Formula  Symmetry  System  measured  Functional  Result
Cs2LiPdI5  P4/mmm  -  -  r2SCAN+rVV10  mass density 4.63 g/cm^3; cohesive energy Ec 2.81 eV/atom
Mo2N  I41/amd  -  density = 9.3 g/cm³ (β, tetragonal)  r²SCAN  mass density 9.54 g/cm^3; signed distance to the hull of all other phases (positive above) 44 meV/atom; cohesive energy Ec 5.67 eV/atom; density of states at the Fermi energy 0.67 per eV per atom
V2Pd  Fmmm  -  -  PBEsol  mass density 8.56 g/cm^3; density of states at the Fermi energy 1.00 per eV per atom
CsNb2HO5  Imm2  spin polarization neglected  -  r²SCAN  mass density 4.57 g/cm^3; cohesive energy Ec 5.76 eV/atom
PtGe2  Pnnm  -  -  r²SCAN  mass density 10.64 g/cm^3; signed distance to the hull of all other phases (positive above) 16 meV/atom; cohesive energy Ec 4.80 eV/atom; density of states at the Fermi energy 0.34 per eV per atom
LaCd2  Imma  -  -  r²SCAN  mass density 7.34 g/cm^3; signed distance to the hull of all other phases (positive above) -38 meV/atom; cohesive energy Ec 2.44 eV/atom; density of states at the Fermi energy 0.94 per eV per atom
RbGeClF3  Cm  -  -  r²SCAN  mass density 3.38 g/cm^3; cohesive energy Ec 3.88 eV/atom
TlP2N3F2  Fdd2  -  -  r²SCAN  mass density 5.10 g/cm^3; signed distance to the hull of all other phases (positive above) -31 meV/atom; cohesive energy Ec 4.36 eV/atom